DFT results

At the GGA-PBEsol level, neutral interstitial Li (Li_i) in tetragonal HfTiO4 (hafnium titanate) in No. 113 (24-atom cell) shows a maximum displacement of a host atom from its unrelaxed position of 0.123 Å.
At the LDA level, Se substituting for P in In4As3P in P-43m (1 in 4) (remark: doubtful: it includes the strain energy of another functional's geometry) shows a substitution energy of -0.36 eV.